First-principles data

formula	symmetry	system	method	average DOS within approximately ±0.4 eV of the Fermi level [states/eV per atom]
rhombohedral Ge$_{4}$Si$_{3}$C	R3m	neutral Si-on-C antisite, 32-atom simulation cell	GGA-PBEsol	0.123